DFT results

- V_O containing one H in amorphous In_1Ga_1Sn_1O_x, mean over sites, EF = Ec, versus ½O2 and ½H2: DD-PBE0 (remark: a learned potential made the glass; not checked against measurements) E^f (q = +1) 3.70 eV